Relaxed structures from a DFT study of interstitial Li at the Si core of the basal 90° Shockley partial in SiC (P63mc)

They can include metastable forms and reference structures, such as a clean host or a free molecule. Learned potentials proposed many of the starting structures, and made any amorphous part.

The defect in the dipole's cell (C448LiSi448, charge -1), relaxed in r2SCAN:
897
Lattice="19.5304 -20.1947 -1.4829 17.7455 20.1947 1.5496 0 0 12.3107" pbc="T T T"
C 7.012 -2.985 -0.081
Si 5.335 -2.258 -0.095
C 19.127 -17.963 0.001
Si 20.92 -17.343 -0.012
C 15.729 -15.384 0.021
C 21 -15.449 0.006
Si 17.492 -14.78 0.017
Si 22.788 -14.827 0.005
C 17.516 -12.892 0.028
C 22.823 -12.922 0.025
Si 15.748 -12.269 0.034
Si 21.05 -12.285 0.027
Si 26.393 -12.314 0.045
C 10.43 -10.423 0.036
C 15.74 -10.391 0.043
C 21.054 -10.391 0.039
C 26.4 -10.399 0.047
Si 13.965 -9.779 0.044
Si 19.274 -9.758 0.042
Si 24.618 -9.751 0.043
C 8.647 -7.96 0.009
C 24.608 -7.839 0.048
Si 10.419 -7.363 0.042
Si 26.39 -7.186 0.049
C 26.364 -5.276 0.045
Si 6.934 -4.859 -0.029
Si 28.155 -4.598 0.04
C 33.726 -2.8 0.039
C 28.107 -2.67 0.023
Si 26.213 -2.098 0.013
Si 31.953 -2.106 0.035
C 13.939 -7.901 0.055
C 19.246 -7.863 0.053
C 29.969 -7.819 0.058
Si 15.694 -7.259 0.059
Si 21.018 -7.232 0.051
C 10.41 -5.513 0.062
C 15.639 -5.376 0.075
C 20.959 -5.343 0.058
C 31.795 -5.283 0.062
Si 12.136 -4.822 0.081
Si 17.386 -4.728 0.071
Si 22.728 -4.697 0.053
C 12.08 -2.936 0.123
C 17.268 -2.837 0.083
C 22.605 -2.807 0.052
Si 15.476 -2.22 0.104
Si 20.783 -2.191 0.064
C 15.247 -0.334 0.128
C 20.556 -0.309 0.066
Si 18.76 0.319 0.083
Si 10.318 -2.411 0.153
Si 13.424 0.278 0.184
Si 29.474 0.53 0.358
C 9.896 -0.577 0.45
C 8.31 -0.563 1.103
Si 7.89 -2.396 1.444
C 2.942 -0.32 1.434
Si 4.766 0.29 1.378
C 4.949 2.182 1.441
Si 6.786 2.766 1.443
Si 18.269 -17.326 1.545
C 23.668 -15.472 1.54
Si 20.126 -14.809 1.55
Si 7.766 -7.359 1.541
C 7.779 -5.502 1.524
C 4.44 -2.88 1.456
Si 2.716 -2.216 1.466
Si 36.705 0.339 1.546
Si 31.525 0.535 1.451
C 6.828 4.675 1.497
Si 10.43 10.445 1.546
C 15.798 12.315 1.541
C 21.1 12.278 1.538
Si 17.583 12.933 1.537
Si 22.872 12.88 1.538
Si 12.232 12.997 1.546
C 17.643 14.825 1.522
C 22.909 14.757 1.517
Si 14.089 15.502 1.53
Si 19.434 15.45 1.512
C 19.558 17.347 1.486
Si 17.814 17.998 1.497
C 18.348 -15.433 1.554
Si 14.852 -14.767 1.566
C 14.867 -12.885 1.572
C 20.162 -12.911 1.564
C 25.494 -12.947 1.577
Si 13.098 -12.272 1.577
Si 18.394 -12.276 1.57
Si 23.718 -12.297 1.569
C 13.091 -10.406 1.581
C 18.392 -10.389 1.581
C 23.725 -10.394 1.579
Si 11.314 -9.813 1.577
Si 16.616 -9.762 1.584
Si 21.943 -9.756 1.58
Si 27.291 -9.747 1.589
C 11.3 -7.95 1.581
C 16.585 -7.874 1.595
C 21.922 -7.855 1.589
C 27.29 -7.823 1.589
Si 13.052 -7.301 1.595
Si 18.349 -7.243 1.595
Si 23.7 -7.215 1.588
Si 29.072 -7.165 1.596
C 13.015 -5.427 1.616
C 18.288 -5.356 1.606
C 23.653 -5.319 1.591
C 29.065 -5.233 1.597
Si 9.541 -4.923 1.603
Si 14.748 -4.753 1.618
Si 20.047 -4.716 1.6
Si 25.434 -4.657 1.586
Si 30.87 -4.594 1.584
C 14.645 -2.861 1.642
C 19.922 -2.825 1.604
C 25.337 -2.757 1.577
C 30.874 -2.622 1.572
Si 18.118 -2.203 1.619
Si 23.476 -2.164 1.587
Si 34.666 -2.171 1.565
Si 28.906 -2.054 1.622
C 17.907 -0.318 1.626
C 23.214 -0.286 1.571
C 34.91 -0.28 1.56
Si 21.414 0.329 1.592
C 10.512 2.084 1.645
C 15.936 2.202 1.629
C 21.25 2.223 1.596
C 26.494 2.271 1.591
C 31.676 2.391 1.574
Si 12.305 2.77 1.638
Si 17.7 2.836 1.61
Si 22.992 2.861 1.593
Si 33.427 2.936 1.567
Si 28.219 3.004 1.65
C 12.24 4.674 1.597
C 17.616 4.726 1.59
C 22.928 4.748 1.582
C 28.194 4.85 1.598
Si 8.633 5.288 1.56
Si 14.023 5.334 1.592
Si 19.383 5.361 1.584
Si 24.674 5.409 1.587
Si 29.964 5.452 1.588
C 8.641 7.22 1.554
C 13.994 7.243 1.572
C 19.341 7.255 1.571
C 24.649 7.284 1.578
C 29.96 7.32 1.586
Si 12.207 7.869 1.567
Si 17.561 7.88 1.57
Si 22.874 7.882 1.572
Si 28.184 7.912 1.587
C 12.207 9.783 1.553
C 17.551 9.772 1.556
C 22.859 9.756 1.561
Si 15.776 10.413 1.554
Si 21.091 10.39 1.555
Si 26.399 10.37 1.57
C 9.557 -3.092 1.664
Si 12.864 -2.262 1.67
C 28.409 -0.217 1.694
Si 16.1 0.308 1.655
Si 26.588 0.312 1.674
C 12.573 -0.378 1.751
Si 10.705 0.184 1.887
Si 7.496 0.204 2.752
C 5.625 -0.363 2.887
Si 6.934 -4.859 3.049
C 7.012 -2.985 2.996
Si 5.335 -2.258 2.982
Si 2.084 0.321 2.984
C 7.692 2.103 2.971
C 2.256 2.213 3.004
Si 4.067 2.825 2.99
Si 5.939 5.332 3.038
Si 22.07 15.417 3.048
C 16.894 17.368 3.04
C 19.122 -17.966 3.079
Si 20.916 -17.345 3.066
C 20.998 -15.451 3.084
C 15.706 -15.417 3.101
Si 17.477 -14.797 3.096
Si 22.787 -14.828 3.084
C 17.509 -12.903 3.105
C 22.822 -12.923 3.104
Si 15.744 -12.273 3.112
Si 21.049 -12.286 3.105
Si 26.393 -12.315 3.123
C 10.43 -10.423 3.113
C 15.739 -10.394 3.121
C 21.054 -10.393 3.117
C 26.4 -10.4 3.125
Si 13.965 -9.78 3.122
Si 19.274 -9.759 3.121
Si 24.618 -9.753 3.121
C 8.647 -7.96 3.086
C 13.939 -7.901 3.133
C 19.246 -7.864 3.132
C 24.606 -7.841 3.126
C 29.969 -7.821 3.134
Si 10.419 -7.363 3.119
Si 15.694 -7.259 3.137
Si 21.018 -7.233 3.13
Si 26.388 -7.188 3.129
C 10.41 -5.513 3.14
C 20.959 -5.343 3.137
C 26.359 -5.279 3.133
C 31.792 -5.283 3.11
Si 17.386 -4.728 3.148
Si 22.728 -4.698 3.132
C 22.607 -2.806 3.13
C 33.702 -2.784 3.096
Si 20.783 -2.19 3.14
Si 31.913 -2.1 3.095
C 20.561 -0.307 3.136
C 32.196 -0.214 3.057
Si 24.008 0.342 3.138
Si 34.033 0.369 3.079
C 18.602 2.213 3.148
C 23.876 2.242 3.125
C 34.235 2.257 3.104
Si 9.549 2.692 3.137
Si 20.358 2.844 3.136
Si 25.6 2.916 3.129
Si 30.805 2.951 3.131
C 9.533 4.627 3.116
C 14.937 4.711 3.135
C 20.278 4.733 3.123
C 25.562 4.794 3.113
C 30.83 4.826 3.124
Si 11.325 5.299 3.127
Si 16.712 5.354 3.127
Si 22.037 5.37 3.12
Si 27.311 5.45 3.135
C 11.314 7.223 3.107
C 16.672 7.253 3.111
C 21.999 7.258 3.111
C 27.3 7.314 3.125
Si 9.534 7.868 3.093
Si 14.886 7.877 3.109
Si 20.223 7.878 3.108
Si 25.525 7.898 3.116
C 9.538 9.79 3.084
C 14.882 9.777 3.094
C 20.209 9.763 3.095
C 25.513 9.762 3.108
Si 13.104 10.426 3.09
Si 18.44 10.403 3.092
Si 23.74 10.376 3.098
C 13.123 12.34 3.079
C 18.458 12.299 3.077
C 23.74 12.251 3.082
Si 20.235 12.914 3.074
Si 14.916 12.955 3.078
C 20.29 14.804 3.055
C 14.97 14.852 3.067
Si 16.774 15.471 3.058
C 15.639 -5.376 3.153
Si 12.136 -4.822 3.158
Si 28.149 -4.604 3.158
C 12.081 -2.936 3.201
C 17.268 -2.837 3.16
C 28.091 -2.677 3.201
Si 10.318 -2.411 3.231
Si 15.476 -2.22 3.181
Si 26.163 -2.125 3.165
C 15.246 -0.334 3.205
C 25.753 -0.282 3.173
Si 18.761 0.319 3.156
C 13.245 2.171 3.187
C 29.05 2.385 3.17
Si 15.019 2.819 3.165
Si 13.424 0.278 3.261
Si 28.702 0.561 3.401
C 9.896 -0.578 3.528
C 8.31 -0.563 4.181
C 4.439 -2.88 4.534
Si 7.89 -2.396 4.521
Si 2.715 -2.216 4.543
C 2.941 -0.32 4.511
Si 4.766 0.29 4.455
C 4.949 2.181 4.519
Si 6.786 2.766 4.521
Si 18.261 -17.331 4.622
C 23.668 -15.473 4.618
C 18.343 -15.438 4.631
Si 14.845 -14.775 4.644
Si 20.122 -14.812 4.627
C 14.866 -12.89 4.649
C 20.159 -12.913 4.641
Si 18.39 -12.281 4.646
Si 23.718 -12.297 4.647
Si 7.766 -7.359 4.619
C 7.779 -5.502 4.602
Si 34.654 -2.175 4.635
C 34.875 -0.281 4.621
Si 36.686 0.337 4.614
Si 33.381 2.888 4.649
C 6.828 4.675 4.574
Si 8.633 5.288 4.638
C 8.641 7.22 4.631
C 13.994 7.242 4.65
C 19.341 7.255 4.648
Si 12.207 7.869 4.644
Si 17.561 7.879 4.647
Si 22.875 7.881 4.648
C 12.207 9.783 4.629
C 17.551 9.771 4.633
C 22.859 9.756 4.638
Si 10.43 10.444 4.623
Si 15.776 10.412 4.63
Si 21.092 10.39 4.632
Si 26.399 10.37 4.648
C 15.798 12.315 4.616
C 21.1 12.278 4.616
Si 17.583 12.934 4.613
Si 22.872 12.88 4.616
Si 12.231 12.997 4.608
C 17.643 14.827 4.597
C 22.909 14.757 4.595
Si 14.081 15.509 4.597
Si 19.434 15.451 4.589
C 19.556 17.348 4.562
Si 17.811 17.998 4.572
C 18.023 19.894 4.561
C 25.494 -12.947 4.655
Si 13.098 -12.275 4.654
C 13.091 -10.407 4.659
C 18.391 -10.393 4.658
C 23.726 -10.394 4.658
Si 11.314 -9.814 4.655
Si 16.615 -9.764 4.662
Si 21.942 -9.757 4.658
Si 27.292 -9.748 4.667
C 11.3 -7.951 4.659
C 16.585 -7.875 4.673
C 21.921 -7.857 4.667
C 27.293 -7.825 4.668
Si 13.052 -7.301 4.673
Si 18.348 -7.243 4.673
Si 23.698 -7.218 4.667
Si 29.077 -7.171 4.677
C 13.015 -5.427 4.693
C 18.287 -5.356 4.684
C 23.647 -5.326 4.672
C 29.087 -5.248 4.681
Si 9.541 -4.923 4.68
Si 14.748 -4.753 4.696
Si 20.046 -4.716 4.678
Si 25.425 -4.665 4.677
Si 30.917 -4.649 4.664
C 9.557 -3.092 4.742
C 14.646 -2.86 4.72
C 19.921 -2.824 4.681
C 25.306 -2.783 4.688
C 30.994 -2.755 4.655
Si 12.864 -2.262 4.748
Si 18.117 -2.202 4.696
Si 23.461 -2.165 4.678
Si 29.197 -2.058 4.697
C 17.906 -0.317 4.701
C 23.169 -0.291 4.669
C 29.684 -0.221 4.736
Si 16.099 0.308 4.731
Si 21.394 0.329 4.679
Si 31.423 0.394 4.655
Si 26.67 0.515 4.67
C 10.512 2.084 4.722
C 15.935 2.202 4.706
C 21.247 2.224 4.673
C 31.614 2.283 4.663
C 26.441 2.384 4.679
Si 12.305 2.77 4.715
Si 17.7 2.836 4.687
Si 22.995 2.861 4.668
Si 28.181 3.013 4.705
C 12.24 4.673 4.674
C 17.616 4.726 4.667
C 22.927 4.749 4.658
C 28.192 4.866 4.675
Si 14.023 5.334 4.669
Si 19.383 5.361 4.661
Si 24.676 5.405 4.658
Si 29.96 5.449 4.666
C 24.649 7.282 4.651
C 29.962 7.32 4.664
Si 28.184 7.911 4.665
C 12.574 -0.378 4.829
Si 10.705 0.184 4.965
Si 7.496 0.204 5.829
C 5.626 -0.364 5.963
C 7.692 2.103 6.049
Si 20.916 -17.346 6.143
Si 6.934 -4.859 6.126
C 7.012 -2.985 6.074
Si 5.335 -2.258 6.059
Si 2.08 0.32 6.058
C 2.255 2.212 6.08
Si 4.067 2.824 6.067
Si 5.939 5.332 6.115
C 20.289 14.804 6.131
C 14.967 14.852 6.135
Si 22.07 15.417 6.125
Si 16.771 15.471 6.131
C 16.887 17.369 6.112
C 19.123 -17.968 6.155
C 20.997 -15.451 6.161
C 15.705 -15.421 6.179
Si 17.475 -14.799 6.174
Si 22.787 -14.828 6.161
C 17.508 -12.905 6.184
C 22.822 -12.923 6.181
Si 15.744 -12.275 6.189
Si 21.048 -12.287 6.182
Si 26.394 -12.314 6.2
C 10.431 -10.424 6.192
C 15.739 -10.395 6.198
C 21.054 -10.393 6.195
C 26.401 -10.399 6.204
Si 13.965 -9.78 6.199
Si 19.274 -9.76 6.198
Si 24.62 -9.75 6.198
C 8.647 -7.961 6.164
C 13.939 -7.901 6.21
C 19.245 -7.865 6.209
C 24.612 -7.836 6.204
C 29.972 -7.826 6.215
Si 10.419 -7.364 6.197
Si 15.694 -7.259 6.214
Si 21.017 -7.233 6.207
Si 26.397 -7.181 6.207
C 10.41 -5.513 6.218
C 15.639 -5.375 6.23
C 20.956 -5.345 6.215
C 26.377 -5.268 6.209
C 31.809 -5.314 6.202
Si 12.136 -4.822 6.236
Si 17.386 -4.728 6.226
Si 22.724 -4.699 6.211
Si 28.173 -4.568 6.218
C 17.269 -2.836 6.238
C 22.594 -2.811 6.212
C 33.738 -2.807 6.184
C 28.162 -2.597 6.227
Si 20.776 -2.19 6.22
Si 26.196 -2.071 6.206
Si 31.966 -2.14 6.191
C 20.54 -0.308 6.216
C 32.266 -0.258 6.183
C 25.777 -0.244 6.17
Si 18.752 0.32 6.235
Si 24.02 0.348 6.201
Si 34.049 0.352 6.176
C 18.601 2.214 6.226
C 23.863 2.248 6.206
C 34.228 2.244 6.183
C 29.037 2.391 6.227
Si 9.549 2.692 6.214
Si 15.019 2.819 6.243
Si 20.357 2.846 6.213
Si 25.576 2.947 6.211
Si 30.781 2.939 6.206
C 9.534 4.626 6.194
C 14.937 4.711 6.212
C 20.278 4.734 6.201
C 25.552 4.819 6.202
C 30.83 4.819 6.199
Si 11.325 5.299 6.205
Si 16.712 5.353 6.204
Si 22.038 5.371 6.197
Si 27.309 5.452 6.212
C 11.315 7.222 6.185
C 16.673 7.253 6.188
C 22 7.259 6.188
C 27.3 7.317 6.204
Si 9.535 7.868 6.171
Si 14.887 7.877 6.186
Si 20.224 7.878 6.185
Si 25.524 7.896 6.194
C 9.539 9.789 6.161
C 14.882 9.777 6.171
C 20.209 9.763 6.173
C 25.512 9.761 6.186
Si 13.104 10.427 6.165
Si 18.439 10.403 6.169
Si 23.74 10.376 6.176
C 13.121 12.342 6.15
C 18.457 12.299 6.154
C 23.739 12.251 6.16
Si 20.234 12.915 6.151
Si 14.915 12.955 6.15
C 12.081 -2.936 6.279
Si 10.318 -2.411 6.309
Si 15.476 -2.219 6.259
C 15.248 -0.334 6.283
Si 13.425 0.278 6.339
Si 28.795 0.514 6.297
C 13.245 2.171 6.265
C 9.896 -0.578 6.606
C 8.31 -0.563 7.258
Si 4.766 0.29 7.531
C 4.439 -2.88 7.611
Si 7.89 -2.396 7.599
Si 2.715 -2.216 7.62
C 2.941 -0.321 7.584
C 4.949 2.181 7.595
Si 6.786 2.766 7.598
C 19.554 17.348 7.638
Si 17.808 17.997 7.647
C 18.014 19.892 7.631
Si 18.265 -17.33 7.698
C 23.669 -15.473 7.694
C 18.345 -15.437 7.708
Si 14.845 -14.776 7.719
Si 20.124 -14.811 7.704
C 14.865 -12.891 7.727
C 20.16 -12.912 7.719
C 25.495 -12.947 7.732
Si 13.098 -12.273 7.727
Si 18.391 -12.281 7.723
Si 23.719 -12.295 7.724
C 13.091 -10.406 7.735
C 18.391 -10.393 7.735
C 23.727 -10.392 7.735
Si 11.314 -9.813 7.732
Si 16.616 -9.763 7.738
Si 21.943 -9.756 7.735
Si 27.293 -9.746 7.745
C 11.3 -7.95 7.737
C 21.923 -7.855 7.744
C 27.295 -7.821 7.746
Si 7.766 -7.359 7.696
Si 18.348 -7.242 7.75
Si 23.702 -7.213 7.743
C 7.779 -5.502 7.679
C 23.653 -5.319 7.747
Si 25.435 -4.652 7.742
Si 30.922 -4.651 7.742
C 25.326 -2.769 7.734
C 31.006 -2.759 7.734
Si 23.466 -2.159 7.743
Si 34.673 -2.181 7.719
C 23.151 -0.29 7.728
C 34.904 -0.288 7.707
Si 21.385 0.329 7.749
Si 36.699 0.334 7.695
Si 31.429 0.382 7.734
Si 26.665 0.481 7.683
C 31.614 2.276 7.737
C 26.44 2.368 7.739
Si 22.99 2.864 7.743
Si 33.378 2.883 7.724
C 6.829 4.675 7.652
C 17.616 4.726 7.746
C 22.925 4.752 7.738
C 28.191 4.853 7.748
Si 8.633 5.288 7.715
Si 14.024 5.334 7.747
Si 19.384 5.361 7.739
Si 24.673 5.413 7.739
Si 29.957 5.442 7.738
C 8.641 7.219 7.709
C 13.995 7.242 7.728
C 19.342 7.255 7.726
C 24.647 7.288 7.735
C 29.961 7.316 7.741
Si 12.208 7.869 7.721
Si 17.561 7.879 7.725
Si 22.874 7.883 7.727
Si 28.185 7.91 7.742
C 12.209 9.783 7.707
C 17.551 9.772 7.711
C 22.858 9.758 7.716
Si 10.43 10.442 7.702
Si 15.776 10.412 7.707
Si 21.091 10.391 7.71
Si 26.398 10.369 7.725
C 15.797 12.315 7.692
C 21.1 12.278 7.693
Si 17.582 12.934 7.689
Si 22.872 12.88 7.694
Si 12.239 12.982 7.694
C 17.641 14.827 7.673
C 22.908 14.757 7.672
Si 14.095 15.493 7.679
Si 19.433 15.451 7.666
C 16.585 -7.874 7.75
Si 13.052 -7.301 7.75
Si 29.078 -7.165 7.751
C 13.015 -5.426 7.771
C 18.286 -5.356 7.761
C 29.09 -5.232 7.752
Si 9.54 -4.923 7.758
Si 14.748 -4.753 7.774
Si 20.045 -4.715 7.756
C 9.556 -3.092 7.819
C 14.646 -2.86 7.798
C 19.919 -2.824 7.762
Si 12.864 -2.262 7.826
Si 18.116 -2.202 7.776
Si 29.21 -2.024 7.764
C 17.906 -0.317 7.784
C 29.679 -0.191 7.825
Si 16.099 0.308 7.811
C 10.512 2.084 7.8
C 15.935 2.202 7.784
C 21.243 2.225 7.752
Si 12.305 2.77 7.793
Si 17.7 2.836 7.766
Si 28.177 2.988 7.753
C 12.24 4.674 7.752
C 12.574 -0.378 7.907
Si 10.705 0.184 8.042
Si 7.495 0.204 8.907
C 5.624 -0.364 9.041
Si 5.334 -2.258 9.137
Si 2.089 0.32 9.135
C 7.692 2.103 9.126
Si 4.068 2.825 9.143
C 19.131 -17.965 9.23
Si 20.921 -17.344 9.219
C 21 -15.449 9.238
Si 22.789 -14.827 9.237
C 8.647 -7.96 9.242
Si 6.934 -4.859 9.204
C 7.012 -2.985 9.151
C 25.702 -0.262 9.163
C 2.259 2.212 9.157
Si 5.939 5.332 9.193
Si 9.535 7.867 9.249
C 9.539 9.788 9.239
C 14.884 9.776 9.249
Si 13.106 10.422 9.245
Si 18.439 10.403 9.247
C 13.126 12.333 9.234
C 18.456 12.299 9.232
C 23.739 12.251 9.237
Si 20.233 12.915 9.228
Si 14.918 12.95 9.231
C 14.974 14.845 9.219
C 20.288 14.804 9.209
Si 22.069 15.417 9.203
Si 16.777 15.468 9.212
C 16.9 17.364 9.195
C 15.709 -15.415 9.256
Si 17.48 -14.795 9.25
C 17.51 -12.902 9.261
C 22.823 -12.922 9.258
Si 15.745 -12.271 9.264
Si 21.05 -12.285 9.259
Si 26.394 -12.314 9.278
C 10.43 -10.423 9.27
C 15.74 -10.392 9.275
C 21.054 -10.391 9.271
C 26.401 -10.398 9.28
Si 13.965 -9.78 9.277
Si 19.274 -9.758 9.274
Si 24.621 -9.748 9.276
C 13.939 -7.901 9.288
C 19.246 -7.863 9.286
C 24.613 -7.833 9.281
C 29.973 -7.826 9.289
Si 10.419 -7.363 9.275
Si 15.694 -7.259 9.291
Si 21.018 -7.232 9.284
Si 26.398 -7.175 9.283
C 10.41 -5.513 9.295
C 15.638 -5.376 9.308
C 20.958 -5.343 9.291
C 26.378 -5.257 9.283
C 31.812 -5.314 9.282
Si 12.136 -4.822 9.314
Si 17.386 -4.728 9.304
Si 22.727 -4.696 9.286
Si 28.176 -4.561 9.29
C 17.268 -2.836 9.316
C 22.601 -2.805 9.286
C 33.744 -2.808 9.265
C 28.168 -2.581 9.296
Si 15.475 -2.219 9.337
Si 20.781 -2.189 9.297
Si 26.194 -2.078 9.257
Si 31.971 -2.144 9.267
C 20.555 -0.306 9.302
C 32.286 -0.261 9.255
Si 18.759 0.32 9.318
Si 23.987 0.352 9.251
Si 34.069 0.352 9.251
C 13.245 2.171 9.343
C 18.601 2.214 9.306
C 23.867 2.249 9.284
C 34.232 2.245 9.259
C 29.034 2.375 9.293
Si 9.549 2.692 9.292
Si 15.019 2.819 9.321
Si 20.357 2.845 9.292
Si 25.586 2.939 9.272
Si 30.784 2.932 9.274
C 9.534 4.627 9.271
C 14.937 4.711 9.29
C 20.278 4.733 9.28
C 25.557 4.81 9.281
C 30.826 4.814 9.275
Si 11.325 5.299 9.282
Si 16.712 5.353 9.282
Si 22.037 5.372 9.275
Si 27.312 5.447 9.282
C 11.315 7.223 9.263
C 16.673 7.253 9.266
C 21.999 7.26 9.267
C 27.301 7.313 9.282
Si 14.888 7.876 9.264
Si 20.223 7.878 9.264
Si 25.525 7.897 9.273
C 20.209 9.763 9.251
C 25.513 9.761 9.265
Si 23.74 10.375 9.253
C 12.081 -2.936 9.356
Si 10.318 -2.411 9.386
C 15.247 -0.334 9.362
Si 13.424 0.278 9.417
Si 28.766 0.506 9.369
C 9.896 -0.577 9.683
C 8.31 -0.563 10.336
Si 4.766 0.29 10.61
Si 26.619 0.431 10.555
C 4.44 -2.88 10.689
Si 7.89 -2.396 10.676
Si 2.717 -2.216 10.699
C 2.942 -0.32 10.666
C 4.949 2.182 10.673
Si 6.786 2.766 10.676
C 6.829 4.675 10.729
C 22.908 14.757 10.75
Si 19.434 15.45 10.745
C 19.559 17.346 10.718
Si 17.815 17.996 10.728
C 18.032 19.891 10.708
Si 18.277 -17.323 10.773
C 23.669 -15.472 10.772
C 18.352 -15.431 10.785
Si 14.858 -14.757 10.796
Si 20.128 -14.807 10.78
C 14.869 -12.88 10.804
C 20.162 -12.909 10.796
C 25.495 -12.947 10.81
Si 13.098 -12.271 10.807
Si 18.394 -12.275 10.8
Si 23.719 -12.295 10.801
C 13.09 -10.405 10.814
C 18.392 -10.389 10.811
C 23.726 -10.392 10.811
Si 11.314 -9.812 10.81
Si 16.616 -9.762 10.816
Si 21.943 -9.755 10.812
Si 27.292 -9.746 10.822
C 11.3 -7.95 10.815
C 16.585 -7.874 10.828
C 21.923 -7.854 10.821
C 27.294 -7.822 10.822
Si 7.766 -7.358 10.774
Si 13.052 -7.3 10.828
Si 18.349 -7.242 10.827
Si 23.701 -7.213 10.82
Si 29.078 -7.168 10.824
C 7.779 -5.501 10.757
C 13.015 -5.426 10.849
C 18.287 -5.356 10.839
C 23.653 -5.318 10.823
C 29.09 -5.242 10.822
Si 9.54 -4.923 10.835
Si 20.046 -4.715 10.833
Si 25.431 -4.651 10.817
Si 30.921 -4.647 10.818
C 19.921 -2.824 10.838
C 25.322 -2.756 10.805
C 31.002 -2.753 10.811
Si 23.469 -2.161 10.818
Si 34.673 -2.177 10.8
C 23.197 -0.286 10.823
C 34.934 -0.286 10.775
Si 21.407 0.329 10.839
Si 36.717 0.335 10.768
Si 31.481 0.383 10.789
C 21.248 2.224 10.832
C 31.618 2.287 10.816
C 26.464 2.35 10.814
Si 17.7 2.836 10.844
Si 22.991 2.864 10.817
Si 33.39 2.89 10.8
Si 28.221 3.01 10.799
C 12.24 4.674 10.83
C 17.616 4.726 10.824
C 22.927 4.751 10.817
C 28.199 4.856 10.83
Si 8.633 5.288 10.793
Si 14.024 5.334 10.825
Si 19.383 5.361 10.817
Si 24.675 5.407 10.816
Si 29.964 5.458 10.809
C 8.641 7.22 10.787
C 13.995 7.242 10.805
C 19.341 7.255 10.804
C 24.65 7.283 10.814
C 29.961 7.324 10.815
Si 12.208 7.869 10.8
Si 17.561 7.879 10.803
Si 22.875 7.881 10.806
Si 28.184 7.912 10.819
C 12.209 9.783 10.786
C 17.551 9.771 10.789
C 22.859 9.756 10.794
Si 10.431 10.442 10.778
Si 15.776 10.412 10.786
Si 21.091 10.39 10.787
Si 26.399 10.37 10.803
C 15.798 12.314 10.774
C 21.1 12.278 10.771
Si 17.583 12.933 10.769
Si 22.872 12.88 10.771
Si 12.239 12.982 10.772
C 17.643 14.825 10.754
Si 14.097 15.492 10.759
Si 14.748 -4.753 10.851
C 9.556 -3.092 10.897
C 14.646 -2.86 10.876
Si 12.864 -2.262 10.904
Si 18.117 -2.203 10.853
Si 29.205 -2.038 10.855
C 17.906 -0.318 10.862
C 29.694 -0.194 10.936
Si 16.099 0.308 10.889
C 10.512 2.084 10.877
C 15.936 2.202 10.862
Si 12.305 2.77 10.871
C 12.573 -0.378 10.984
Si 10.705 0.184 11.12
Si 7.495 0.204 11.985
C 5.625 -0.363 12.12
Si 2.087 0.321 12.217
C 7.692 2.103 12.204
C 2.258 2.213 12.236
Si 4.068 2.825 12.222
C 25.91 -0.214 12.3
C 32.369 -0.244 12.297
Si 24.073 0.358 12.337
Si 34.112 0.359 12.315
Li 27.376 1.451 12.317
C 34.249 2.257 12.333
C 9.533 4.627 12.349
C 30.834 4.851 12.347
Si 5.939 5.332 12.27
C 11.314 7.223 12.34
C 16.672 7.253 12.344
C 21.999 7.259 12.345
Si 9.535 7.868 12.327
Si 14.886 7.877 12.342
Si 20.223 7.878 12.341
C 9.539 9.79 12.317
C 14.882 9.778 12.328
C 20.209 9.763 12.329
C 25.514 9.76 12.342
Si 13.104 10.427 12.326
Si 18.439 10.402 12.325
Si 23.74 10.375 12.331
C 13.122 12.342 12.318
C 18.457 12.299 12.31
C 23.74 12.25 12.315
Si 20.234 12.914 12.307
Si 14.916 12.953 12.312
C 14.971 14.848 12.303
C 20.289 14.804 12.288
Si 22.07 15.417 12.281
Si 16.776 15.468 12.292
C 16.9 17.363 12.276
C 13.245 2.171 12.421
C 18.603 2.213 12.383
C 23.87 2.248 12.361
C 29.069 2.383 12.404
Si 9.549 2.692 12.37
Si 15.019 2.819 12.398
Si 20.358 2.845 12.369
Si 25.563 2.944 12.359
Si 30.819 2.996 12.352
C 14.937 4.711 12.368
C 20.278 4.733 12.357
C 25.563 4.803 12.363
Si 11.325 5.299 12.36
Si 16.712 5.354 12.36
Si 22.037 5.371 12.354
Si 27.317 5.445 12.366
C 27.302 7.309 12.359
Si 25.526 7.896 12.351
C 18.026 19.894 13.794
